First-principles data

MgAgZn [I4mm]; SCAN+rVV10; formation energy -0.17 eV/atom
Pd2Ni4Zn5Cd [I4/mmm]; HSE06 hybrid DFT; formation energy -0.34 eV/atom
CuFeSe2 [P-4m2]; r²SCAN-L (remark: not the ground state; doubtful: it includes the strain energy of another functional's geometry); formation energy -0.21 eV/atom
ZrRhCoAl [F-43m]; vdW-DF2 (remark: not the ground state); formation energy -0.74 eV/atom
MgZnCdSe$_2$Te [Cm]; GGA-PBEsol; formation energy -0.66 eV/atom
CeLiGe [P6$_3$/mmc]; rev-vdW-DF2; formation energy -0.54 eV/atom
ScZrSnN [P$\bar{6}$m2]; GGA-PBEsol; formation energy -1.37 eV/atom
Ca3HfZr2N6 [C2/m]; GGA-PBEsol; formation energy -1.68 eV/atom
WPt [Pmma]; optB88-vdW; formation energy -0.24 eV/atom
TiMo$_2$Cr [P4/mmm]; r2SCAN meta-GGA; formation energy 0.05 eV/atom
Sr$_2$SnO$_3$F$_2$ [P4/nmm]; BLYP (remark: doubtful: it includes the strain energy of another functional's geometry); formation energy -2.84 eV/atom
Li$_3$VTe$_4$ [P$\bar{4}$3m]; PET-OMAD-S+D3(BJ) (machine-learned potential); formation energy -0.43 eV/atom
Cs2GaCl5 [I4mm]; GGA-PBEsol; formation energy -1.68 eV/atom
ScTiAg [P4/nmm]; HSE06 hybrid DFT; formation energy -0.06 eV/atom
RbAgInF6 [C2]; PET-MAD-S 1.6 (machine-learned potential); formation energy -2.33 eV/atom
Cd$_3$Sb$_2$S$_4$Te$_2$ [R$\bar{3}$m]; r2SCAN meta-GGA (remark: doubtful: it includes the strain energy of another functional's geometry); formation energy -0.45 eV/atom
Y$_2$O$_2$IBr [C2/m]; r²SCAN+rVV10; formation energy -3.24 eV/atom
MgTaPd6 [P4/mmm]; SG4; formation energy -0.56 eV/atom
ScHf$_4$ [I4/m]; r2SCAN meta-GGA; formation energy 0.09 eV/atom
Cd$_3$Hg$_2$Te$_5$ [Imm2]; DFT-LDA; formation energy -0.28 eV/atom
MgCdHgTe$_3$ [P3m1]; WC (remark: doubtful: it includes the strain energy of another functional's geometry); formation energy -0.45 eV/atom
L10 TaIr; GGA-PBEsol; formation energy -0.59 eV/atom
HgPb$_2$I$_4$ [C2/m]; rSCAN (remark: doubtful: it includes the strain energy of another functional's geometry); formation energy -0.74 eV/atom
MgAg$_6$Al [P4/mmm]; PET-MAD-S 1.6 (machine-learned potential); formation energy -0.07 eV/atom